Computed values

crystal & system & functional & mean length of the P atom's bonds to the host (in the second atomic layer) [Å] & mean length of the P atom's bonds to the host (in the sixth atomic layer) [Å] \\
\hline
clean AlN(0001) slab with Al adatoms in 2×2 periodicity & neutral P atom on N's site, A_cell = 1.00 nm² & r²SCAN+rVV10 & 2.32 & 2.18 \\